Q: What does WC give for BaSrCoNiO5 (Pmmm) (remark: doubtful: the cell and its end members may not have kept one structure)?
A: The mixing energy relative to Sr<sub>2</sub>CoNiO<sub>5</sub> and Ba<sub>2</sub>CoNiO<sub>5</sub> in the P4/mmm structure is 6.063 meV/atom.

Q: What does RPBE give for Pd<sub>3</sub>PtGeSi<sub>3</sub> (Pm) (remark: doubtful: it includes the strain energy of another functional's geometry)?
A: The formation enthalpy is -0.5 eV per atom.

Q: What does HSE give for MgAl2H8 (P-3m1)?
A: The calculated lowest direct band-gap energy E<sub>dir</sub> is 6.197 eV.

Task: estimate the PBE+D3(BJ) result for Al<sub>3</sub>PN<sub>2</sub> (Cmc2<sub>1</sub>) (remark: doubtful: it includes the strain energy of another functional's geometry).
Answer: formation enthalpy -1.1 eV per atom

Q: What does PBE+D3(BJ) give for As<sub>4</sub>Sb<sub>4</sub>Se<sub>5</sub>STe<sub>6</sub> (P-1)?
A: The mean bond length at the Se site for 3-fold coordination is 2.770 Å.

Task: estimate the GGA-PBE result for a (110)-oriented LaAu surface (Pm-3m) (film thickness 5.3 Å).
Answer: WF 2.0 eV

Task: estimate the HSE result for Mg<sub>6</sub>As<sub>2</sub>BiSb (Fmm2).
Answer: calculated band gap 0.7 eV

Task: estimate the DFT-LDA result for SnGeS2 (Cm).
Answer: calculated band gap 0.3 eV

Q: What does MS2 give for Cd2SeTe (P3m1)?
A: The calculated band gap is 0.5 eV.

Task: estimate the GGA-PBE result for the neutral V<sub>W</sub> defect in HfZrW<sub>4</sub> (F-43m) (24-atom host supercell, chemical potentials taken from the elemental phases).
Answer: formation energy 4.1 eV

Task: estimate the PBE+D3(BJ) result for the neutral V<sub>Ti</sub> defect in TiPtSe<sub>4</sub> (P-3m1) (24 atoms per supercell).
Answer: average displacement of first-nearest-neighbor atoms away from the defect site -0.025 Å and greatest distance moved by any host atom 0.079 Å

Task: estimate the MACE-MPA-0 (machine-learned potential) result for the (100) surface of TiNbSi2 (Immm) (3.6 Å film).
Answer: surface formation energy 1.9 J/m²

Task: estimate the GGA-PBEsol result for a (111)-oriented L12 Fe<sub>3</sub>Ge surface (film thickness 10.5 Å).
Answer: DOS within ~0.2 eV of E<sub>F</sub> 0.643 states/eV per atom, spin polarization near the Fermi level -50.04 % and maximum site-projected spin moment 2.316 μ_B

Q: What does PBEsol+D3(BJ) give for the (100) surface of InGa2PSb2 (I-4m2) (6.4 Å film)?
A: The calculated band gap is 0.0 eV.

Q: What does GGA-PBE give for a film with its surfaces parallel to the (110) planes of CoAl (approximately 8 Å thick, with Ga on the outermost Al sites)?
A: The DOS within ~0.2 eV of E<sub>F</sub> is 0.750 states/eV per atom.

Task: estimate the DFT-LDA result for a (100)-oriented HfTiN surface (Pmn2<sub>1</sub>) (film thickness 7.8 Å).
Answer: WF 2.9 eV

Q: What does GGA-PBEsol give for the (110) surface of L10 CoPt (P4/mmm) (11.3 Å film)?
A: The average distance from each atom to its closest neighbor is 2.565 Å, the film thickness (nucleus to nucleus) is 9.382 Å and the minimum nearest-neighbour distance is 2.526 Å.

Task: estimate the GGA-PBEsol result for In<sub>5</sub>Al<sub>3</sub>P<sub>3</sub>Sb<sub>5</sub> (Pm).
Answer: volume 29 Å³ per atom

Task: estimate the DFT-LDA result for In<sub>2</sub>AlP<sub>2</sub>As (P-3m1).
Answer: a-axis lattice constant 3.761 Å and lattice parameter c 9.405 Å

Task: estimate the WC result for a (100)-oriented orthorhombic NiGe surface (Pnma) (film thickness 10.6 Å) (remark: doubtful: it includes the strain energy of another functional's geometry).
Answer: surface formation energy 2.1 J/m²

Task: estimate the DFT-LDA result for Rb<sub>2</sub>B<sub>2</sub>SeS<sub>5</sub> (P2<sub>1</sub>).
Answer: hole eff. mass (directional harmonic avg.) 1.100 mₑ and mixing energy relative to RbBSe<sub>3</sub> and RbBS<sub>3</sub> in the P21/c structure -6.063 meV/atom

Q: What does GGA-PBEsol give for V substituting for Ti in TiO2 (Pnma) (1 in 8)?
A: The net μ<sub>spin</sub> per cell is 1 μ_B and the maximum site-projected spin moment is 0.950 μ_B.

Task: estimate the PET-OMAD-S (machine-learned potential) result for a (001)-oriented rock-salt PbTe surface (Fm-3m) (film thickness 16.1 Å).
Answer: surface formation energy 0.2 J/m²

Q: What does rSCAN give for HfSnGe2O8 (P2/m) (remark: doubtful: it includes the strain energy of another functional's geometry)?
A: The formation enthalpy is -2.3 eV per atom.

Task: estimate the DFT-LDA result for a (10-10)-oriented Hg<sub>2</sub>SSe surface (P6<sub>3</sub>mc) (film thickness 11.3 Å).
Answer: surface formation energy 0.4 J/m²

Task: estimate the SevenNet-0 (machine-learned potential) result for the (010) surface of TaWMo2 (Cmm2) (11.4 Å film).
Answer: surface formation energy 2.5 J/m²

Task: estimate the GGA-PBEsol result for a (11-20)-oriented CaMgTe<sub>2</sub> surface (P3m1) (film thickness 9.5 Å).
Answer: average distance from each atom to its closest neighbor 2.812 Å, film thickness (nucleus to nucleus) 7.778 Å and minimum nearest-neighbour distance 2.715 Å

Task: estimate the DFT-LDA result for a (11-20)-oriented HCdOCl surface (P6<sub>3</sub>mc) (film thickness 3.7 Å).
Answer: E<sub>vac</sub> − E<sub>VBM</sub> 7.8 eV

Task: estimate the GGA-PBEsol result for a neutral Ni-on-Fe antisite in FeCo4Ni3 (P-4m2) (32-atom cell, from the pure elements).
Answer: formation energy 0.2 eV

Task: estimate the HSE result for a (11-20)-oriented Mg<sub>2</sub>AsI surface (R3m) (film thickness 6.6 Å) (remark: doubtful: the cell's symmetry or starting geometry may have kept it from a lower structure).
Answer: electron affinity (EA) 3.3 eV

Q: What does PBE+D3(BJ) give for a (100)-oriented GaAl<sub>2</sub>As<sub>3</sub> surface (Imm2) (film thickness 4.1 Å)?
A: The E<sub>vac</sub> − E<sub>VBM</sub> is 5.5 eV.

Q: What does PBE+D3(BJ) give for a 2D form of Bi<sub>3</sub>SbTe<sub>6</sub> (Pm) (2-layer slab) (remark: doubtful)?
A: The electron affinity (EA) is 4.4 eV.